DFT results

## Au1 Mg1 Zn2 (Cmcm)
r²SCAN results
shear modulus: 17 GPa
Young's modulus: 47 GPa

## O16 Ti3 V5 (Cm)
r2SCAN+U results
net moment: 0.2 μB/atom

## rutile (titania)
r2SCANh results
computed least direct gap: 3.10 eV
density: 4.29 g/cm³
energy above competing phases: 15 meV/atom
measured: smallest direct gap 3.2 eV (rutile), density 4.25 g/cm³ (rutile, from X-ray cell)

## B1 Bi1 Hf2 (P63/mmc), rich: Bi
r²SCAN results
surface energy of the lowest termination of the easiest face at the Bi-rich limit: 0.15 J/m²
work function of the lowest termination of the easiest face at the Bi-rich limit: 4.67 eV

## In2TeSe2 (I41md)
DD-RSH-CAM with spin-orbit coupling results
computed band gap: 2.6 eV

## Al1 Cu4 Pr1 (P-6m2)
r²SCAN results
energy of formation: -0.2 eV/atom

## Sc2ZrBC3 (P4/mmm), no spin
r²SCAN results
energy of formation: -0.8 eV/atom

## Cu1 S1 Y2 (Cmcm), (111) face
r²SCAN results
work function: 3.0 eV

## PrVO4 (praseodymium vanadate) (P21/c)
r²SCAN results
bulk modulus: 111 GPa

## Gd3Au2In3 (P-62m), (11-21) surface
r²SCAN results
remark: on the In side of (11−21), O next to Gd, H to Au and Gd
barrier to splitting adsorbed H2O in r2SCAN: 0.37 eV
transition-state energy for splitting H2O in r2SCAN: -0.534 eV

## Sc2MgO (P63/mmc), (10-11) surface
r²SCAN results
surface energy: 1.2 J/m2

## Ba4 Hf5 O15 Sr1 (R-3m)
the study of doping limits (r2SCAN, against HSE06's band edges) results
p-type doping limit above the valence-band top: 0.82 eV

## Zn3Ta2O8 (C2/c)
r2SCAN+rVV10 results
electrons' distance to the next band at their edge: 0.13 eV
holes' least distance to the next band, among the states near their edge: 0.00 eV
hole mass in the lightest direction: 3.02 mₑ
hole mass in the heaviest direction: 16.65 mₑ
distance from the holes' edge to the other spin's: 0.00 eV
holes' distance to the next band at their edge: 0.12 eV

## Ag1 Ho1 Te2 (P-421m)
HSE results
density: 7.44 g/cm³
energy above competing phases: -7 meV/atom
measured: Ag1 Ho1 Te2 (trigonal, CuScS2 type, P3m1): density 7.8 g/cm³ (X-ray)

## C30 Hf36 N1 (C2/m), spin polarisation off
r²SCAN results
computed band gap: 0.0 eV

## MgTi5Ga3 (P63/mcm), (10-10) surface
r²SCAN results
adsorption energy of whole H2O in r2SCAN: -0.83 eV

## Al3 Ca1 Mg1 (I-4m2), (110) face
r²SCAN results
surface energy: 1.0 J/m2

## K2MnO4 (potassium manganate(VI)) (Pnma)
r²SCAN results
shear modulus: 14 GPa
Young's modulus: 36 GPa

## Ni3 W1 (Pmmn)
GGA-PBEsol results
density: 13.01 g/cm³
energy above competing phases: -17 meV/atom
states at Fermi level: 0.68 per eV per atom

## Nb2 Si1 (I4/mcm)
r2SCAN+rVV10 results
density: 7.31 g/cm³
energy above competing phases: 25 meV/atom
cohesive energy: 6.76 eV/atom
states at Fermi level: 0.59 per eV per atom

## As2 Ba1 Ni2 O8 (R-3)
r2SCAN+U+rVV10 results
bulk modulus: 75 GPa

## Ag4 Cd1 Ge2 S7 (Cc), F interstitial defect
the study of a defect (r2SCAN, against HSE06's band edges) results
defect's formation energy in mid-gap, under the growth that favours it: 0.80 eV
interstitial's formation energy in mid-gap, from its element: -2.19 eV

## SiTe (silicon monotelluride) (Cmc21), (010) face
r2SCAN+rVV10 results
semilocal electron affinity: 3.75 eV
semilocal ionisation energy: 4.54 eV

## N1 O1 Zr6 (R-3), (01-12) face
r²SCAN results
surface energy: 1.9 J/m2

## BaSiF6 (barium silicofluoride) (R-3m)
r2SCAN+U results
net moment: 0.0 μB/atom

## Cs7 Ge4 Hg4 Ra1 Te16 (F222)
HSEsol results
computed band gap: 0.0 eV

## C2 F1 La2 (C2/c)
r²SCAN results
volume: 19 Å³/atom

## B3 Nb2 (Cmcm), H interstitial defect
r²SCAN results
binding energy of one added H atom: -0.79 eV
volume that one added H atom takes up: 2.3 Å³
change of the cell's net moment with one H atom added: 0.00 μB

## ordered Mg0.75Zn0.25Se (P-43m), start: r²SCAN
G0W0@r2SCAN results
least direct gap by G0W0 from r2SCAN: 4.00 eV
excess of the least direct gap over the band gap by G0W0 from r2SCAN: 0.00 eV

## Ni3B (trinickel boride) (Pnma), S interstitial defect
r²SCAN results
change of the cell's net moment with one S atom added: 0.00 μB

## Mn1 Pd4 (I4/m), (121) face
r²SCAN results
work function: 4.9 eV

## B1 beryllia
HSE results
energy of formation: -2.4 eV/atom
measured: BeO (bromellite, P63mc): formation enthalpy -609.4 kJ/mol (298.15 K)